{"formula": "H elimination from adsorbed cyclo[CH2CH2CH2CH2CH] to adsorbed cyclo[CH2CH2CH2CHCH] plus adsorbed H on the Si-terminated CoSi2(111) surface", "xc": "rev-vdW-DF2", "remark": "this method missed its lab check", "activation barrier from the adsorbed reactant [eV]": 1.07}
{"formula": "indium gallium zinc oxide", "sg": "P2/m, No. 10", "case": "V_Zn-Ga_Zn, Ga and Zn ordered in rows, charge 0, spin 1/2, about Cs symmetry, nucleus: In with 6 O at 2.13 to 2.24 Å, 2.22 Å from the atom with the most spin, mean of 2 alike", "xc": "hybrid DFT (HSE06)", "remark": "this charge is never the stable one; the isotropic part lacks core polarization", "isotropic ¹¹⁵In hyperfine coupling a [MHz]": -168, "axial ¹¹⁵In hyperfine coupling b (A∥ = a + 2b) [MHz]": 1.18}
{"formula": "Sc(MeCp)3 adsorbed on Al/Sc-terminated Al3Sc(111)", "xc": "optB88-vdW//rev-vdW-DF2", "remark": "the same calculation in rev-vdW-DF2 missed its lab check on binding energies", "harmonic free energy of adsorption at 10 Pa (200 °C) [eV]": -0.20, "harmonic free energy of adsorption at 10 Pa (300 °C) [eV]": 0.10, "harmonic free energy of adsorption at 10 Pa (400 °C) [eV]": 0.41}
{"formula": "amorphous SiO2 with 4.1 OH per nm²", "case": "C atom (in a molecule with no bond to the surface; bonded to 3 H and C) of intact adsorbed Si(nPr)(OMe)3, coverage 0.69 per nm²", "xc": "HSE06 ΔSCF on r2SCAN+rVV10 geometries", "remark": "its lab check passed, but had no case like this; one small patch, and a learned potential made the glass; the surface is metastable, as it has a lower form", "core-level C 1s binding energy (from the vacuum level of the adsorbate-free surface, calibrated to one measured line) [eV]": 289.47}